DFT results

Within PBEsol, AgCu₄Mg₃Zn (Fmm2) is found to have a D(E) averaged from about 0.2 eV below to about 0.2 eV above EF of 0.288 states/eV per atom.
Within OFR2, CaLa₂O₆Rh (R-3) ((0001) in-plane biaxial strain of -1.5%) (remark: doubtful: the average over energy may be far from the value at the Fermi level itself, and can even change the other way) is found to have a D(E) averaged from about 0.2 eV below to about 0.2 eV above EF of 0.521 states/eV per atom.
Within rVV10, AgPt₄U (F-43m) (remark: doubtful: the cells may be in different spin or electronic states, so their differences needn't come from the stated change) is found to have a D(E) averaged from about 0.2 eV below to about 0.2 eV above EF of 1.669 states/eV per atom.
Within HSEsol, Co₂Cu₃Pd₂ (Imm2) (uniaxially strained by +2% along [100], zero transverse strain) is found to have a D(E) averaged from about 0.2 eV below to about 0.2 eV above EF of 0.297 states/eV per atom, a spin polarisation in the vicinity of the Fermi level of -32.61 % and a maximum spin magnetic moment on a single atom of 2.413 Bohr magnetons.
Within LDA, PtS₄W (P-3m1) is found to have a D(E) averaged from about 0.2 eV below to about 0.2 eV above EF of 0.196 states/eV per atom.
NiPtTa₅Ti (Pmm2) was studied in HSE06, where its D(E) averaged from about 0.2 eV below to about 0.2 eV above EF equals 0.438 states/eV per atom.
Within r²SCAN, GeSeSn (P4/nmm) is found to have a D(E) averaged from about 0.2 eV below to about 0.2 eV above EF of 0.300 states/eV per atom.
Al₃CoHf₃Pt₂ (P-62m) was studied in optB88-vdW, where its D(E) averaged from about 0.2 eV below to about 0.2 eV above EF equals 0.545 states/eV per atom.